DFT results

[DFT (PBEsol)] adsorbed molybdenum cluster of 2 atoms on clean RuO₂(110), unreacted with the surface (remark: the same calculation in r2SCAN+rVV10 missed its lab check; a much lower form may have been missed; rests on an intact structure that is metastable against reacting with the surface; the slab's magnetism may be an artefact): energy of the heaped or upright form less the flat-lying form = 3.26 eV
[scalar-relativistic MP2] isolated neutral Mg–Ni atom pair, lowest electronic state found, relative to the separate atoms (remark: not checked against measurements; far from CCSD(T), as second order isn't enough): interatomic potential at 1.3 Å = 10.89 eV, interatomic potential at 1.4 Å = 6.272 eV, interatomic potential at 1.5 Å = 3.242 eV, interatomic potential at 1.6 Å = 1.197 eV, interatomic potential at 1.8 Å = -1.109 eV, interatomic potential at 2 Å = -2.030 eV
[HSE06 on r²SCAN+rVV10 geometries] calcium-doped HfO₂ in the polar Pca2_1 phase, Ca on 3.12% of cation sites with compensating V_O on 1.56% of O sites, (111) film at +2% biaxial strain, one quasi-random Hf31CaO63 cell, lowest unconstrained path found for polarization reversal in 32 formula units (remark: not checked against measurements; the path passes a structure below both polar states): energy barrier to polarisation reversal, ΔEb = 36.5 meV per formula unit
[RPBE//rev-vdW-DF2] reaction 3 MoO2F2(g) + 2 CH3CH2I(g) → Mo(s) + 2 MoOF3(g) + 4 CO(g) + 5 H2(g) + 2 I(g) (remark: this method missed its lab check, putting depositions too far uphill): reaction energy from total electronic energies = 11.67 eV, ΔG_rxn (200 °C, each gas at 1 bar) = 5.44 eV, ΔG_rxn (300 °C, each gas at 1 bar) = 4.36 eV, ΔG_rxn (400 °C, each gas at 1 bar) = 3.29 eV
[r2SCAN meta-GGA] amorphous InGaZnO_x (In/Ga/Zn molar ratio 1/3/6), In atom (bonded to 5 O and 1 H; to 5 O without the defect; 2.44 Å from the defect) at interstitial H (charge -1; as H on metal; nearest metals Ga at 1.6 Å, In at 2.4 Å, Zn at 2.9 Å, Ga at 2.9 Å and Ga at 3.0 Å) (remark: not checked against measurements; a learned potential made the glass; usually not the lowest form at this charge; without the cell's charged background, about 0.2 eV higher per unit of positive charge; with the core hole its sign may differ): initial-state In 1s core-level binding energy shift relative to the In average in the defect-free film = -0.06 eV, initial-state indium 1s core-electron binding energy minus that of the same atom without the defect = 0.16 eV
[transition-state theory on r²SCAN+rVV10] clean TiN(100) surface, reaction [C2H3O2]* + Ru(dmbd)(CO)3 → [C2H3O2]Ru(dmbd)(CO)2* + CO (Ru(dmbd)(CO)3 = tricarbonyl(2,3-dimethylbutadiene)ruthenium) at a full inhibitor layer of acetic acid (bound by AcOH → C2H3O2* + ½ H2; 5.6 per nm²), 1.78 nm² cell, gas at 10 Pa (remark: not checked against measurements; from a constrained structure, not a true saddle; its electronic state is in doubt; with estimated vibrations): log10 A (s⁻¹), reaction from the adsorbed state, 250 °C = 11.1, log10 of the rate constant from the adsorbed state in s⁻¹ at 250 °C = -29.0
[harmonic transition-state theory on optB88-vdW//rev-vdW-DF2] reaction Rh(acac)* + H* → Rh* + Hacac* on Rh(211), Hacac: acetylacetone (enol), acac: acetylacetonate (remark: the same calculation in rev-vdW-DF2 missed its lab check on barriers; the saddle is only one stage's, and another may be higher; DFT didn't follow the whole path): log10 of the forward rate constant in site⁻¹ s⁻¹ at 200 °C and unit coverages = 2.5, log10 of the forward rate constant in site⁻¹ s⁻¹ at 300 °C and unit coverages = 4.4, log10 of the forward rate constant in site⁻¹ s⁻¹ at 400 °C and unit coverages = 5.7, log10 of the site-normalized backward rate constant in s⁻¹ at unit coverages, 300 °C = 8.1
[scalar-relativistic PBE0] isolated neutral Se–Hg atom pair, lowest electronic state found, classical scattering by the repulsive part of the potential, by centre-of-mass energy (remark: not checked against measurements): MTCS at 100 eV = 4.94 Å², MTCS at 300 eV = 3.24 Å², MTCS at 1000 eV = 1.86 Å², MTCS at 3000 eV = 1.02 Å²
[PBEsol on r²SCAN+rVV10 geometries] free-standing (100) slab of polar orthorhombic (Pca21) ZrO₂ with 6 cation layers, polar axis c, 1×2 cell, bare, doped with 1 Sr for Zr and 1 O vacancy per 51 Å² cell, dopants in the outermost cation layer (remark: the same calculation in r2SCAN+rVV10 missed its lab check; the doped film is only metastable with the dopants in the middle): segregation energy from the film's middle (negative if favorable) = -1.813 eV per Sr
[rev-vdW-DF2] subsurface interstitial H under the Al-terminated Al3Ti(110) surface, 1.4 H atoms/nm², most stable site 2.15 to 4.3 Å deep: vertical position of H above the clean surface's outermost atoms = -3.81 Å, r(H–nearest Ti) = 1.79 Å, r(H–nearest Al) = 1.92 Å, net charge on hydrogen (Bader partitioning) = -1.08 e
[rev-vdW-DF2 on r²SCAN+rVV10 geometries] bridged organosilica glass (SiCOH) with 25% CH₂ and 75% O bridges (simulated as Si₃₂C₁₆O₄₈H₃₂), reaction Si-O + HBr → Si-Br + H-O of one molecule with one Si-O bond, at one 1.6 Å bond picked as typical, with the attacked Si bonded to 4 O, and the leaving O to 2 Si at an angle of 158° to the bond (remark: barely checked against measurements; the glass is a bond-switching model; probably about 0.2 eV too low, to judge by coupled cluster on molecules; the attacked bond doesn't fully break): energy of the activated complex relative to the free gas and the bare glass = 1.67 eV, ΔE‡ relative to the molecule's lowest minimum beside the bond = 2.04 eV
[rev-vdW-DF2 on r²SCAN+rVV10 geometries] densified SiO₂ glass, reaction Si-O + HF → Si-F + H-O of one molecule with one Si-O bond, at the bond with the lowest transition state found (remark: barely checked against measurements; the glass is a bond-switching model; probably about 0.2 eV too low, to judge by coupled cluster on molecules): ΔE‡ relative to the molecule's lowest minimum beside the bond = 0.61 eV
[r²SCAN+rVV10] layered hexagonal phase of Al₀.₆₇Sc₀.₃₃N with an yttrium cation fraction of 4.17%, constrained to stay flat, stress-free, one quasi-random Al30Sc16Y2N48 cell (remark: the same calculation in HSE06 missed its lab check): calculated bandgap energy (counting any defect levels) = 1.70 eV
[ωB97M-V/C-PCM//B3LYP-D4] breaking of the silicon-silicon bond in SiH₂(OH)-SiF₃ (a molecular model of silicon) by the F⁻ ion in water, 3 further explicit waters, etchant at 1 mol/L, associative path (remark: this method missed its lab check): ΔG of the reactant complex vs. separated reactants (25 °C) = 10.1 kJ mol⁻¹, relative Gibbs energy of TS1 (Si-F formation, 25 °C, separated reactants taken as zero) = 23.6 kJ mol⁻¹, relative Gibbs energy of intermediate 1 (adduct, 25 °C, separated reactants = 0) = -17.2 kJ mol⁻¹, ΔG_TS2 (Si-Si breaking, T = 25 °C, relative to the free reactants) = -11.5 kJ mol⁻¹, G_rel of intermediate 2 after bond scission and attachment of a new group to the center (25 °C, reference: separated reactants) = -19.9 kJ mol⁻¹, ΔG(INT3) vs. separated reactants (bond broken, new group on the center, 25 °C) = -14.5 kJ mol⁻¹
[HISS] O interstitial in 5:1:6 (In:Ga:Zn) amorphous In-Ga-Zn oxide, at a site where it rests at charge 0 as a peroxide ion, with O bonded to In at 2.17 Å, Zn at 2.21 Å, In at 2.55 Å, and O bonded to In at 2.13 Å, In at 2.38 Å, In at 2.41 Å, Fermi level at the conduction band minimum, against ½O2 (remark: a learned potential made the glass; not checked against measurements, and a related check on crystals missed; a single hole may be bound too weakly; one site in one model): formation energy at charge -1 = 0.14 eV
[rev-vdW-DF2//r²SCAN+rVV10] bare W(110), reaction [CH2O]* + Hf(NMe2)4 → NMe2* + [CH2O]Hf(NMe2)3* (Hf(NMe2)4 = tetrakis(dimethylamido)hafnium) at a full inhibitor layer of trimethoxy(propyl)silane (bound by Si(nPr)(OMe)3 → SiC5H13O2* + CH2O* + ½ H2; 2.0 per nm²), 1.48 nm² cell (remark: not checked against measurements; an unconfirmed saddle): transition-state energy referenced to the reactants at infinite separation = 1.61 eV, surface reaction barrier starting from the adsorbed state = 2.35 eV
[r2SCAN meta-GGA] interstitial hydrogen in low-density amorphous InGaZnO₄ (4.75 g/cm³), 168-atom sample no. 4 (remark: a learned potential made the glass; not checked against measurements; the RPA puts such levels lower in energy): Ec − E(+1/-1) between the ground-state sites of the two charge states (q = -1: hydride only) = -0.66 eV, trap depth below EC of the (+1/-1) level, with the energetically preferred site taken for each charge = -0.50 eV
[r2SCAN meta-GGA] corundum (aluminum(III) oxide), C–F complex (C_{Al}–F_{O}), charge 0, C1 symmetry, local vibrational mode: the highest of 2 (remark: its lab check passed, but had no case like this): harmonic wavenumber ν̃ = 979 cm-1, harmonic wavenumber ν̃ with the defect's carbon-12 atom replaced by carbon-13 = 951 cm-1
[r²SCAN+rVV10] indium- and lanthanum-codoped wurtzite AlN, with 12.5% and 12.5% of cation sites occupied, respectively, stress-free, one quasi-random Al36In6La6N48 cell: CN_eff(Al) = 4.0, mean bond distance of Al to its bonded neighbours = 1.914 Å, CN_eff(La) = 3.9, mean bond distance of La to its bonded neighbours = 2.330 Å, CN_eff(In) = 4.0, mean bond distance of In to its bonded neighbours = 2.149 Å
[rev-vdW-DF2] WOCl₄(s) → WOCl₄(g), chain structure, space group I4, 1 formula unit per primitive cell (remark: this method missed its lab check on differences between like compounds; probably too high, as the crystal has no thermal expansion or disorder): ΔS_sub(298 K, 1 bar) = 201 J/(mol K)
[scalar-relativistic MP2] isolated neutral Se–Ru atom pair, lowest electronic state found, relative to the separate atoms (remark: not checked against measurements): interatomic potential at 2 Å = -3.268 eV
[rev-vdW-DF2] CH₃CH₂CH* → CH₃CH₂C* + H* on the Al-terminated RuAl(100) surface (remark: this method missed its lab check): forward activation barrier from the adsorbed reactant = 1.43 eV
[DD-RSH-CAM] monoclinic zirconium(IV) oxide in P2₁/c, Pt substitutional on Zr (Pt_{Zr}) (remark: a charge may not be stable; the carriers may be the host's own): most positive stable charge = 2 e
[r²SCAN+rVV10] bare Si(001)-2×1, band of the rock of AsH2 bonded to Si (one mode per cell) at the reacting site after the step AsH3(g) → AsH2* + H* (at the two atoms of one dimer (bare Si and bare Ge)), 2.4 nm² cell (remark: the product may have lower forms): band position (harmonic approximation) = 632 cm-1, ω_harm (D in place of H) = 465 cm-1
[DLPNO-CCSD(T)/CBS//B3LYP-D4 plus ωB97M-V/SMD solvation] SiH₃-SiH₃ + H₃PO₄ reaction in water (Si–Si cleavage, cluster model of Si), 3 further explicit waters, etchant at 1 mol/L, direct path with no adduct (remark: this method missed its lab check; the change with temperature is unreliable): log10(k_Eyring/s⁻¹) per bond at 80 °C with 1 mol/L etchant = -10.7, log10(k_Eyring/s⁻¹) per bond at 160 °C with 1 mol/L etchant = -8.0
[r²SCAN on r²SCAN+rVV10 geometries] Ru(0001), with a full layer of H in fcc hollows, N atom (in C10H31N5Ta, which has no bond to the surface; bonded to 2 C and Ta; N-C 1.44 to 1.45 Å, N-Ta 2.02 Å) of reacted Ta(NMe2)5 (turned into C10H31N5Ta (with H from the slab, with no bond to the surface)), coverage 0.99 per nm² (remark: other products may be lower): net Bader charge of the nitrogen atom in the ground state = -1.24 e
[HSE06 hybrid DFT] B2 PdCu in Pm3̄m (remark: not checked against measurements): ballistic conductance per unit area across the (001) plane = 0.670 ×10¹⁵ S/m², ballistic conductance per unit area across the (110) plane = 0.567 ×10¹⁵ S/m², ballistic conductance per unit area across the (111) plane = 0.596 ×10¹⁵ S/m², ballistic conductance per area, mean over all planes = 0.606 ×10¹⁵ S/m²
[HSE06 on r²SCAN geometries] amorphous InGaZnO_x (In/Ga/Zn molar ratio 3/1/2), In atom (with a share of the trapped electrons; neighbours O at 2.15, 2.16, 2.23, 2.27 and 2.30 Å; nearest metal In at 2.96 Å; 4.3 Å from the defect) at interstitial H (charge -1; as a hydroxyl; nearest metals In at 2.7 Å, In at 2.8 Å, In at 2.8 Å, Ga at 2.9 Å and Zn at 3.3 Å) (remark: such values missed their lab check, which had only other elements; a learned potential made the glass; it may ionize in a larger cell; metals trap two of the electrons, and in HSE06 such forms are almost never as stable as charge +1): ¹¹⁵In quadrupole coupling C_Q (eQV_zz/h) = 185 MHz, EFG asymmetry parameter η = 0.23
[r²SCAN + Landauer transport] Mo on the Ni site at the Σ3 (112)[11̄0] symmetric tilt grain boundary of CsCl-type NiAl, 4.98 solute atoms per nm² (remark: this method missed its lab check on pure metals' clean boundaries; may not be converged): ΔRA relative to the clean boundary = 0.819 fΩ m², Sharvin-corrected specific resistance = 1.11 fΩ m², average probability of electron reflection = 53.7 %, Landauer conductance per unit area = 0.4843 ×10¹⁵ S/m²
[DD-PBE0 on HSE06 geometries] wurtzite GaN in P63mc, Li on Ga's site, charge 0, spin 1, about Cs symmetry, nucleus: Ga with 4 N at 1.94 to 1.95 Å, 3.54 Å from the atom with the most spin: ⁶⁹Ga quadrupole coupling constant = -1.69 MHz, N↑ − N↓ in the atom's Voronoi cell = -0.002 electrons
[r2SCAN meta-GGA] amorphous In-Ga-Zn oxide (In:Ga:Zn = 1:3:2), O atom (neighbours Ga at 1.82 Å (which has 3 O), Zn at 2.01 Å (5 O), In at 2.18 Å (6 O), Zn at 2.47 Å (5 O); 2.62 Å from the defect) at an O vacancy holding two H (charge +1; as one H on metal and a hydroxyl; the missing O was bonded to 2 Ga and 2 Zn; nearest metals Zn at 1.7 Å, Ga at 1.9 Å, Ga at 2.3 Å, Zn at 2.5 Å and Ga at 3.4 Å) (remark: not checked against measurements; a learned potential made the glass; it may ionize in a larger cell; this form is never the stable one in HSE06): oxygen-17 isotropic hyperfine coupling (HFC) = -62.4 MHz, smallest-magnitude principal value of the ¹⁷O hyperfine tensor = -53.2 MHz, intermediate-magnitude ¹⁷O A-tensor principal component = -53.3 MHz, largest-magnitude principal component of the oxygen-17 hyperfine interaction = -80.7 MHz
[DFT (PBEsol)] YPd in Cmcm (remark: not checked against measurements): combined area of the spin-up and spin-down Fermi surfaces = 25.0 Å⁻², vF (Fermi-surface average) = 5.54 ×10⁵ m/s, N(EF) = 0.643 states/(eV atom)